orthorhombic TaZr3N2(101) surface in Cmcm, no. 63 by r2SCAN -> γ_surf 2.09 J/m^2
orthorhombic Si2CN4 in Aea2, no. 41 by HSEsol -> V/N 13.1 A^3/atom
orthorhombic Nb2SrO4 in Pbcm, no. 57, spin polarisation off by r2SCAN -> V/N 13.4 A^3/atom
orthorhombic Li3I2Br(100) surface in Cmc2_1, no. 36 by r2SCAN+rVV10 -> γ_surf 0.22 J/m^2
Nb3MoTe6OF23 in P1 by HSE06 -> calculated Eg (direct) 2.52 eV
monoclinic WAcO4Cl in C2/m, no. 12, Cl-site vacancy (VCl) by the study of a defect (r2SCAN, against HSE06's band edges) -> formation energy of the defect with the Fermi level at mid-gap, under growth conditions that favour it 0.61 eV
triclinic BPSeS2 in P-1, no. 2 by the study of doping limits (r2SCAN+rVV10, against HSE06's band edges) -> p-type pinning level E_pin − E_VBM -0.33 eV, n-type doping limit (E_CBM − EF) 0.78 eV
WSeS in P-3m1 by r2SCAN -> ion-clamped dielectric constant (r²SCAN) 11.13